DFT results

compound & symmetry & system & functional & work function [eV] \\
\hline
CuAu$_2$Sc$_3$(110) surface & P4/mmm, tetragonal & 11.7 Å thin film & HSE12s & 3.75 \\